gas-phase reaction TeMe(NH2) → TeMe + NH2 by CCSD(T)//PBE0-D3(BJ) (remark: not checked against measurements; spin-orbit coupling is treated only roughly) -> bond dissociation enthalpy at 298 K 216.4 kJ/mol
gas-phase reaction RuCpEt(CO)2 → RuEt(CO)2 + Cp by r2SCAN-D4//PBE0-D3(BJ) (remark: not checked against measurements) -> bond dissociation enthalpy at 298 K 356.9 kJ/mol
gas-phase reaction WCl3 → WCl2 + Cl by r2SCAN-D4//PBE0-D3(BJ) (remark: a ground state's spin is unsure) -> bond dissociation enthalpy at 298 K 435.8 kJ/mol
the gas-phase reaction GaCl2(OtBu) → GaCl(OtBu) + Cl by r2SCAN-D4//PBE0-D3(BJ) (remark: not checked against measurements) -> bond dissociation enthalpy at 298 K 401.2 kJ/mol
gas-phase reaction ZnEtCl → ZnCl + Et by ωB97M(2)//PBE0-D3(BJ) (remark: the same calculation in ωB97M-V missed its lab check) -> bond dissociation enthalpy at 298 K 294.6 kJ/mol
gas-phase reaction Ag(MeCp) → Ag + MeCp by ωB97M(2)//PBE0-D3(BJ) (remark: not checked against measurements) -> bond dissociation enthalpy at 298 K 142.4 kJ/mol
gas-phase reaction Al(OAc)3 → Al(OAc)2 + OAc by ωB97M-V//PBE0-D3(BJ) (remark: not checked against measurements) -> bond dissociation enthalpy at 298 K 603.8 kJ/mol, Gibbs energy of reaction at 298 K and 1 bar 543 kJ/mol, Gibbs energy of reaction at 500 K and 1 bar 501 kJ/mol, Gibbs energy of reaction at 700 K and 1 bar 460 kJ/mol
gas-phase reaction Ta(NtBu)(NEtMe)3 → Ta(NtBu)(NEtMe)2 + NEtMe by ωB97M-V//PBE0-D3(BJ) (remark: not checked against measurements) -> bond dissociation enthalpy at 298 K 380.4 kJ/mol, Gibbs energy of reaction at 298 K and 1 bar 317 kJ/mol, Gibbs energy of reaction at 500 K and 1 bar 272 kJ/mol, Gibbs energy of reaction at 700 K and 1 bar 228 kJ/mol
the gas-phase reaction AlH2(OiPr) → AlH(OiPr) + H by CCSD(T)//PBE0-D3(BJ) (remark: not checked against measurements) -> bond dissociation enthalpy at 298 K 355.5 kJ/mol
gas-phase reaction Hf(NMe2)4(C2H4) → Hf(NMe2)4 + C2H4 by r2SCAN-D4//PBE0-D3(BJ) (remark: not checked against measurements; a ligand is only loosely held) -> bond dissociation enthalpy at 298 K 10.9 kJ/mol
gas-phase reaction TaCl4(NEt2) → TaCl4 + NEt2 by CCSD(T)//PBE0-D3(BJ) (remark: not checked against measurements) -> bond dissociation enthalpy at 298 K 322.9 kJ/mol
gas-phase reaction ScCl3(SMe2) → ScCl3 + Me2S by ωB97M(2)//PBE0-D3(BJ) (remark: not checked against measurements) -> bond dissociation enthalpy at 298 K 133.2 kJ/mol
gas-phase reaction WF5(OMe) → WF5 + OMe by r2SCAN-D4//PBE0-D3(BJ) (remark: not checked against measurements) -> bond dissociation enthalpy at 298 K 392.4 kJ/mol
gas-phase reaction ZnH(NEt2) → ZnH + NEt2 by r2SCAN-D4//PBE0-D3(BJ) (remark: not checked against measurements) -> bond dissociation enthalpy at 298 K 281.6 kJ/mol
gas-phase reaction Ru(C2Me2)(CO)4 → Ru(C2Me2)(CO)3 + CO, C2Me2: 2-butyne by ωB97M-V//PBE0-D3(BJ) (remark: this method missed its lab check) -> bond dissociation enthalpy at 298 K 87.1 kJ/mol, Gibbs energy of reaction at 298 K and 1 bar 39 kJ/mol, Gibbs energy of reaction at 500 K and 1 bar 7 kJ/mol, Gibbs energy of reaction at 700 K and 1 bar -24 kJ/mol
gas-phase reaction InCl3 → InCl2 + Cl by PBE0-D3(BJ) (remark: not checked against measurements) -> bond dissociation enthalpy at 298 K 352.0 kJ/mol, reaction entropy at 298 K and 1 bar 141 J/(mol K)